According to r²SCAN+rVV10, AsNi2O8Sb in #44 has a density of electronic states g(E) within roughly 0.4 eV on either side of the Fermi level of 0.123 states/eV per atom, a spin polarization near the Fermi level of 87.88 % and a maximum local spin moment of 1.046 μB.

In the lab, Ar (solid, Fm-3m) at ambient pressure shows an electron mass of 0.45 m_e (from Wannier series of methyl iodide impurity, impurity absorption spectra). At the HSE06+D3 level, hexagonal close-packed Ar (at 1 GPa) shows an electron effective mass m* of 0.54 m0.

At the r2SCAN level, Al2As2Sr in #166 shows a calculated minimum direct energy gap of 1.050 eV.

At the PET-OMat-S (machine-learned potential) level, Ag4As2Cd in #166 shows a frequency of the lowest Γ-point optical mode (negative values denote imaginary frequencies) of 34.93 cm-1.

According to DD-RSH-CAM, C3H12InN in #160 (at 3 GPa) has a calculated band-gap energy of 7.81 eV.

According to r2SCAN, Fe4SiTi3 in #229 has a calculated band-gap energy of 0.00 eV.

At the r²SCAN+SOC level, CoGaNi2 in #123 shows a calculated band-gap energy of 0.00 eV.

According to r2SCAN, Co3Cr in #59 (on the lattice of CrRu3) (remark: doubtful: the cells may be in different spin or electronic states, so their differences needn't come from the stated change) has a density of electronic states g(E) within roughly 0.2 eV on either side of the Fermi level of 0.963 states/eV per atom, a spin polarization near the Fermi level of -6.69 % and a maximum local spin moment of 2.907 μB.

At the PBEsol+SOC level, Ba3Fe2GeO9 in #164 (on the lattice of Ba3Fe2SnO9) shows a density of electronic states g(E) within roughly 0.4 eV on either side of the Fermi level of 0.316 states/eV per atom, a maximum local spin moment of 3.200 μB and a maximum absolute local orbital moment of 0.021 μB.

According to r2SCAN, Sr2RhCoN in P4/mmm has an E_f of -0.23 eV/atom.

At the r2SCAN level, Ga4SSe3 in #186 shows a directionally averaged hole effective mass (harmonic mean) of 0.360 m0.

According to v2-sregTM, CCrN2V2 in #139 (remark: not the ground state) has a calculated band-gap energy of 0.00 eV.